Calculated properties

* Pnma Ni3B(011) on Fm-3m LiCl(100): r2SCAN+rVV10 shortest distance across the interface 2.27 angstrom, interface dipole 1.10 eV
* film of MoP (10-10) on BaSnF6 (10-10): r2SCAN+rVV10 shortest distance across the interface 3.08 angstrom, interface dipole -0.03 eV
* film of WB (001) on SrZn2As2 (0001): r2SCAN+rVV10 shortest distance across the interface 2.19 angstrom, interface dipole 0.64 eV
* film of Ag (110) on RuAl2 (001): r2SCAN+rVV10 shortest distance across the interface 2.48 angstrom, interface dipole -0.39 eV
* film of ErAs (100) on RbLaSe2 (10-14): r2SCAN+rVV10 shortest distance across the interface 3.00 angstrom, interface dipole 0.75 eV
* film of AuSn4 (001) on CdCl2 (0001): r2SCAN+rVV10 shortest distance across the interface 3.64 angstrom, interface dipole 0.08 eV
* film of Mo3B2 (201) on TiNiSn (110): r2SCAN+rVV10 shortest distance across the interface 2.18 angstrom, interface dipole 0.58 eV
* Fm-3m LaBi(100) on C2/c Y2GeO5(10-1): r2SCAN+rVV10 shortest distance across the interface 2.39 angstrom, interface dipole 0.44 eV